DFT results

[DFT (r2SCAN)] KBiO(SO4) in I-4, No. 82, (110) face: E_surf = 0.22 J/m²
[DFT (r2SCAN)] Ta3VP4 in Pmm2, No. 25, (013) face: E_surf = 2.36 J/m²
[DFT (r2SCAN)] In8Ge6O20(BO4)(PO4) in P1, No. 1, (1-10) face (remark: may be polar): E_surf = 1.06 J/m²
[DFT (r2SCAN)] Nd5NiBi2 in Pbam, No. 55, (110) face: E_surf = 0.85 J/m²
[DFT (r2SCAN)] CuInSi4P4 in P1, No. 1, (111) face (remark: may be polar): E_surf = 1.20 J/m²
[DFT (r2SCAN)] NbNi5Cu2Te2 in I4/mmm, No. 139, (001) face: E_surf = 0.43 J/m²
[r²SCAN+rVV10] Mg3In4Se9 in C2, (42-3) surface: E_surf = 0.63 J/m²
[DFT (r2SCAN)] Ta3Si2 in I-42m, No. 121, (110) face: E_surf = 2.19 J/m²
[DFT-PBEsol] Zr5Ag2H8 in I4/mmm, No. 139, (107) face: E_surf = 1.57 J/m²
[DFT (r2SCAN)] B10O9N4 in Amm2, (100) surface, another cut: E_surf = 0.04 J/m²
[r²SCAN+U] CdNiSi2O6 in C2/c, No. 15, (010) face: E_surf = 0.92 J/m²
[DFT (r2SCAN)] Cu5Sb4Te5 in Imm2, No. 44, (100) face: E_surf = 0.35 J/m²